First-principles data

We ran r²SCAN+U on Cs2KMnO4 (space group Cmc21) and found that its D_calc is 3.91 g/cm³ and its formation energy with respect to competing phases is 40 meV atom⁻¹. We ran GGA-PBE on colquiriite-type LiCaGaF6 and found that its D_calc is 3.36 g/cm³, its formation energy with respect to competing phases is -18 meV atom⁻¹ and its cohesive energy of the solid is 4.62 eV/atom. We ran r²SCAN on tetragonal Tl3Cu4Te4 (space group #139) (spin-restricted) and found that its D_calc is 8.01 g/cm³, its cohesive energy of the solid is 2.98 eV/atom and its DOS(E_F) is 0.463 per eV per atom. When monoclinic NaFe2F6 (space group #12) is calculated with GGA-PBE, the D_calc is 3.34 g/cm³, the formation energy with respect to competing phases is -23 meV atom⁻¹ and the cohesive energy of the solid is 4.27 eV/atom. We ran r²SCAN on orthorhombic KYPb (space group #62) and found that its D_calc is 5.14 g/cm³, its formation energy with respect to competing phases is 88 meV atom⁻¹ and its cohesive energy of the solid is 3.02 eV/atom. We ran GGA-PBE on orthorhombic SrMgZn (space group #62) and found that its D_calc is 3.49 g/cm³, its cohesive energy of the solid is 1.58 eV/atom and its DOS(E_F) is 0.65 per eV per atom. When orthorhombic Th4Ni3Pt (space group #26) is calculated with r²SCAN, the D_calc is 12.02 g/cm³, the formation energy with respect to competing phases is 14 meV atom⁻¹, the cohesive energy of the solid is 6.03 eV/atom and the DOS(E_F) is 0.70 per eV per atom. We ran r²SCAN+U on cubic NaTl2CeI6 (space group #225) and found that its D_calc is 4.78 g/cm³ and its formation energy with respect to competing phases is 109 meV atom⁻¹. We ran r²SCAN+rVV10 on monoclinic Sb2Te2S (space group #6) and found that its D_calc is 5.61 g/cm³ and its cohesive energy of the solid is 2.90 eV/atom. We ran r²SCAN on cubic Rb2SeCl6 (space group #225) and found that its D_calc is 3.00 g/cm³, its formation energy with respect to competing phases is -90 meV atom⁻¹ and its cohesive energy of the solid is 2.64 eV/atom. As measured, it has a density of 3.07 g/cm³ (cubic I1_1). We ran r²SCAN+U on monoclinic BaCrTeO6 (space group #9) and found that its D_calc is 5.16 g/cm³ and its formation energy with respect to competing phases is 20 meV atom⁻¹. We ran r²SCAN on rhombohedral LiVN2 (space group #166) and found that its D_calc is 4.09 g/cm³, its formation energy with respect to competing phases is 91 meV atom⁻¹ and its cohesive energy of the solid is 4.88 eV/atom. We ran r²SCAN on orthorhombic Na2AgAs (space group #63) and found that its D_calc is 4.19 g/cm³, its formation energy with respect to competing phases is -57 meV atom⁻¹ and its cohesive energy of the solid is 2.45 eV/atom. We ran r²SCAN on trigonal Sm2Zn5As6 (space group #156) and found that its D_calc is 6.12 g/cm³ and its DOS(E_F) is 0.339 per eV per atom. We ran r²SCAN+rVV10 on orthorhombic cyanogen chloride (space group #59) and found that its D_calc is 1.78 g/cm³, its formation energy with respect to competing phases is 460 meV atom⁻¹ and its cohesive energy of the solid is 4.29 eV/atom. When rhombohedral ordered Ta0.5Nb0.5Co2In (space group #166) is calculated with r²SCAN, the D_calc is 10.65 g/cm³, the formation energy with respect to competing phases is 0 meV atom⁻¹, the cohesive energy of the solid is 4.90 eV/atom and the DOS(E_F) is 0.20 per eV per atom.